Computed values

* aqueous oxidation of the Ge-H bond of GeH(GeH3)2-H (a cluster model of germanium) by H2O2 with F⁻, 3 extra waters included explicitly, relative to the preassociated etchant at 1 M, single-step oxidation path: ωB97M-V/SMD//B3LYP-D4 (remark: this method missed its lab check; the change with temperature is unreliable; B3LYP-D4 and ωB97M-V disagree, so the saddle may be misplaced; probably too high, as this functional overestimates saddles with a long O-O bond; ωB97M-V's barriers for Ge and SiGe are far above those from measured etch rates) overall free-energy barrier ΔG‡ (80 °C, largest climb from the reactants or any earlier minimum) 169.6 kJ/mol, common logarithm of the transition-state theory (TST) rate per bond per second with 1 molar pre-associated etchant at 80 °C -12.2
* corundum (Al2O3), interstitial Si atom, each chemical potential set to the energy per atom of the pure element: rev-vdW-DF2 with HSE06 band edges (remark: a lower state may be missing; an unsure finite-size correction; not checked against measurements) formation energy for E_F in the middle of the band gap 6.68 eV, most stable charge state with the Fermi level at midgap 4 e
* Pb2ZrTiO6 [R3m, no. 160], interstitial Ni atom: DD-RSH-CAM nearest-neighbour Ni–O distance, charge state +4 1.85 Å, nearest-neighbour Ni–O distance, charge state +3 1.85 Å, nearest-neighbour Ni–O distance, charge state +2 1.99 Å, nearest-neighbour Ni–O distance, charge state +1 2.05 Å
* MgO [Fm-3m], Ge on Mg's site, charge +2: r²SCAN (remark: such values missed their lab check) mean initial-state O 1s binding energy shift of 6 atoms at 1.9 Å from the defect centre, relative to the pristine crystal 1.83 eV
* N adatom on Ru(0001), weakest-bound N at 5.2 atoms/nm² (3/cell), most stable site, others still adsorbed: rev-vdW-DF2 maximum host-atom displacement induced by all N atoms in the cell 0.05 Å, substrate distortion energy E_dist per cell from all nitrogen atoms combined 0.16 eV
* intermediate in the aqueous cleavage of the Si-N bond of Si(NHSiH3)3-NH2 (a cluster model of silicon nitride) by HF2⁻, 3 further explicit waters, etchant at 1 mol/L, associative path; at this point: adduct: ωB97M-V/SMD//B3LYP-D4 WBI of the Si–N bond to the leaving group 0.45, IAO atomic charge at the Si centre 1.74 e, IAO charge on the leaving N -0.77 e, Si-F WBO (newly formed bond) 0.43
* wurtzite Al0.67Sc0.33N with Mg on 2.08% of the cation sites and O on 2.08% of the anion sites, stress-free, one quasi-random Al31Sc16MgN47O cell, uniform polarization reversal through the layered hexagonal structure: r2SCAN+rVV10 (remark: not checked against measurements) ferroelectric switching energy barrier 77.7 meV per formula unit, ΔE between final and initial polarization states, E_final − E_initial, with dopants kept on their original sites 4.8 meV per formula unit
* Cu adatom at a close-packed step on Cu(100) with Ta at alternate step-edge sites: transition-state theory on r2SCAN+rVV10 with PBEsol's prefactor (remark: this method missed its lab check on barriers; the slab's magnetism may be an artefact; the added element's arrangement is assumed) hop frequency per pathway along the bottom of the step at 25 °C 3.4e+07 s⁻¹, hop frequency per pathway along the bottom of the step at 100 °C 3.4e+08 s⁻¹, hop frequency per pathway along the bottom of the step at 250 °C 4.8e+09 s⁻¹, hop frequency per pathway along the bottom of the step at 400 °C 2.1e+10 s⁻¹
* otherwise H-covered Si(001)-2×1 with rebonded SB steps, reaction Si2H5* + H* → SiH2* + SiH4(g) (elimination from an adsorbed fragment; the group's SiH3 leaves with the other site's H) at two neighbouring rebonded atoms at a step's foot (Si-Si2H5 and Si-H), 4.73 nm² cell: RPBE//r2SCAN+rVV10 (remark: not checked against measurements) reaction energy with products at infinite separation 0.83 eV, reaction energy to the adsorbed products, before desorption 0.97 eV, desorption energy E_des (gaseous product) -0.14 eV
* the gas-phase protolysis Rh(Me-amd)(CO)2 + HI → RhI(CO)2 + HMe-amd, HMe-amd: N,N'-dimethylacetamidine, Me-amd: N,N'-dimethylacetamidinate: collision-limit rate theory on ωB97M-V//ωB97X-D3(BJ) (remark: this method missed its lab check on rates; no saddle was found, and the real rate may be far lower; the pair may be trapped as a complex) log₁₀ of the upper-bound fraction of reactive collisions at 100 °C (infinite-pressure limit) -0.3, log₁₀ of the upper-bound fraction of reactive collisions at 200 °C (infinite-pressure limit) -0.1
* monoclinic (P21/c) HfO2 with Nd on 6.25% of the cation sites and compensating vacancies on 1.56% of the O sites, clamped to the polar phase's (111) plane at +2% biaxial strain, in its own lowest orientation, one quasi-random Hf30Nd2O63 cell: r2SCAN+rVV10 (remark: not checked against measurements) smallest pseudocubic lattice constant 4.969 Å, middle pseudocubic lattice parameter 5.124 Å, length of the longest pseudocubic cell edge 5.319 Å
* reaction Ti(N(CH3)2)2N* → Ti(N(CH3)2)N* + N(CH3)2* on N/Ti-terminated TiN(100): rev-vdW-DF2 (remark: this method puts whole depositions too far uphill) Δ_rE for separately adsorbed species 1.56 eV